Simulation summary

one-shot HSE06 on r²SCAN+rVV10 orbitals and geometries predicts that a freestanding (-111)-oriented monoclinic ZrO2 (P21/c) thin film with a thickness of 6 cation layers (bare, doped with 1 Si for Zr per 44 Å² cell, dopants in the second cation layer) (remark: not checked against measurements; the k-mesh can miss a band edge) has an IP (surface near the dopants) of 7.45 eV, an E_vac − E_VBM at the far surface of 7.59 eV, a dopant-side electron affinity of 2.35 eV, a far-side electron affinity of 2.49 eV and a computed band gap Eg (counting any surface states) of 5.10 eV.

HSE06-D3(BJ)//r²SCAN+rVV10 gives the reaction MoO2Cl2 → MoO2Cl* + Cl* (dissociative adsorption) on bare amorphous InGaZnO4 (1.16 nm² cell) (remark: one patch of a glass that a learned potential made) a computed band gap of the thin slab before the reaction step (surface states included) of 2.99 eV, a top of the slab's occupied states referenced to vacuum before the step of -8.03 eV, a position of the initial slab's lowest empty electronic state relative to E_vac of -5.04 eV, a computed transition-state bandgap of the thin slab with surface states included of 2.76 eV and a computed band gap of the thin slab with adsorbed products (surface states included) of 2.74 eV.

r²SCAN-D4//ωB97X-D3(BJ) gives gaseous RhF2(NH2) (name: amidodifluororhodium) (remark: a ground state's spin is unsure) a S–T gap E_singlet − E_triplet (without ZPVE) of 0.09 eV.

rev-vdW-DF2 predicts that CH3O adsorbed on CH2CHCH2-precovered Mo(110) with 2.7 CH2CHCH2 per nm² (cell cross-section 1.12 nm^2) (remark: this method missed its lab check on clean surfaces) has a formation energy relative to CH4(g), H2O(g) and H2(g) of -0.35 eV and a ΔΔE_ads vs. clean surface (positive = weaker binding) of 0.19 eV.

r²SCAN+rVV10 gives the removal of one surface atom as H2O(g) on amorphous HfO2 with 6.7 OH per nm², after adsorbing 0.8 HCl per nm² (1.20 nm² cell) (remark: not checked against measurements; a rebuilt layer, which a real surface needn't reach; an upper bound; one patch of a glass that a learned potential made) a removal energy at the easiest site found, with any ligands taken from the surface of 1.60 eV.

r²SCAN+rVV10 predicts that the TiCl4/CoSi2(111) adsorption system, bare substrate with Si-Co-Si trilayer termination (adsorbed without dissociation, 0.91/nm²) (remark: at best metastable, as a reacted form is lower in r2SCAN+rVV10) has a surface preparation energy (distortion to the adsorption geometry) of 0.25 eV, a distortion energy of the adsorbate, E_dist,ads of 2.69 eV, an interaction energy (E_int) of the distorted fragments, adsorbate and surface of -4.11 eV, a nonlocal dispersion contribution to the adsorption energy of -0.58 eV, a change in vibrational zero-point energy (ZPE) due to adsorption of 0.01 eV and a harmonic wavenumber of the highest-frequency adsorbate mode of 447 cm^-1.

scalar-relativistic LDA predicts that an isolated pair of neutral Ti and Sr atoms (lowest electronic state found, relative to the separate atoms) (remark: not checked against measurements) has a pair interaction energy at an interatomic distance of 0.25 Å of 8837.7 eV, a pair interaction energy at an interatomic distance of 0.3 Å of 5816.3 eV, a pair interaction energy at an interatomic distance of 0.35 Å of 4023.9 eV, a pair interaction energy at an interatomic distance of 0.4 Å of 2757.0 eV, a pair interaction energy at an interatomic distance of 0.45 Å of 1952.8 eV and a pair interaction energy at an interatomic distance of 0.5 Å of 1431.4 eV.

r²SCAN+rVV10 predicts that AlMe2Cl adsorbed on bare Ge(100), with buckled dimers (p(2×2)) (coverage 0.78 per nm², intact) (remark: at best metastable, as a reacted form is lower in r2SCAN+rVV10) has a closest bonding distance of adsorbate Al to surface Ge of 2.56 Å, a closest bonding distance of adsorbate Cl to surface Ge of 2.42 Å, a largest change in Al-Cl bond length on adsorption of 0.255 Å and a largest change in Al-C bond length on adsorption of 0.025 Å.

harmonic transition-state theory on r²SCAN+rVV10//rev-vdW-DF2 gives the reaction HBr* → Br* + H* on Si-terminated NbSi2(10-12) (remark: the same calculation in rev-vdW-DF2 missed its lab check on barriers; the saddle is mainly another motion than the bond's breaking) a log10 of the forward rate constant in s⁻¹ at 200 °C of 11.7, a log10 of the forward rate constant in s⁻¹ at 300 °C of 11.8, a log10 of the forward rate constant in s⁻¹ at 400 °C of 11.9, a log10 of the reverse rate constant in s⁻¹ at 300 °C, per site at unit coverages of -3.9 and a log₁₀ of the surface reaction probability per collision from the gas phase at 300 °C of -0.5.

rev-vdW-DF2 predicts that an ordered monolayer of the thiol C11H25NS (R-SH → RS* + ½ H2, R = 11-aminoundecyl) on pristine Ru(0001) (3.97 molecules/nm², 1 per cell) (remark: this kind of calculation missed its lab check; such changes were mostly too negative) has a ΔWF upon coating of -3.16 eV.

ωB97M-V//PBE0-D3(BJ) gives the gas-phase reaction P(OtBu)3 → P(OtBu)2 + OtBu (remark: not checked against measurements) a BDE_298 of 384.6 kJ/mol, a Gibbs energy change on reaction at 298 K and 1 bar of 322 kJ/mol, a Gibbs energy change on reaction at 500 K and 1 bar of 277 kJ/mol and a Gibbs energy change on reaction at 700 K and 1 bar of 232 kJ/mol.

PBEsol predicts that vacancy-compensated Yb-doped Pca2₁ ZrO2, Yb on 6.25% of cation sites and vacancies on 1.56% of O sites (fully relaxed at zero stress, one Zr30Yb2O63 special quasirandom structure, uniform switching path that exchanges the polar and spacer layers) (remark: not checked against measurements) has a polarization switching barrier of 33.3 meV per formula unit, a relative energy of the reversed state (initial state = 0, dopants not redistributed) of 14.8 meV per formula unit and a Psp (half the switching charge along c) of 48.8 μC cm⁻².